Crystal, Space group, Case, Method, Remark, Result
In2Ga2Sb3P, R3m, +4.5% uniaxial strain along [11-20], PBE0, doubtful: it includes the strain energy of another functional's geometry, elastic strain energy 16.42 meV/atom
Sr2ZnWO6, P21/c, "+1.5% biaxial strain in the (001) plane, other dimensions held", PET-OMat-S (machine-learned potential), -, elastic strain energy 4.819 meV/atom; mean in-plane stress (negative in compression) 3.764 GPa
ordered Mg0.5Zn0.5O, #166, uniaxially strained by +1% along [11-20], MACE-MPA-0 (machine-learned potential), -, elastic strain energy 0.675 meV/atom; tension-positive uniaxial stress 2.160 GPa
θ-Al2O3, -, (001) in-plane biaxial strain of +2%, GGA-PBEsol, -, elastic strain energy 8.816 meV/atom; mean in-plane stress (negative in compression) 7.683 GPa
SrTiO3, P63/mmc, +1.2% biaxial strain in the (0001) plane, rigid-ion Morse (force field), -, elastic strain energy 3.472 meV/atom; mean in-plane stress (negative in compression) 3.612 GPa
fluorite CeO2, -, uniaxially strained by +4.5% along [111], PBE+D3, -, elastic strain energy 10.73 meV/atom; tension-positive uniaxial stress 5.506 GPa
SnSi2O6, #15, +1% biaxial (100) strain at constant perpendicular cell length, GGA-PBEsol, -, elastic strain energy 1.560 meV/atom; mean in-plane stress (negative in compression) 2.506 GPa
Pb4SSeTe2, #160, (0001) in-plane biaxial strain of +2%, SevenNet-0 (machine-learned potential), -, elastic strain energy 4.131 meV/atom; mean in-plane stress (negative in compression) 1.058 GPa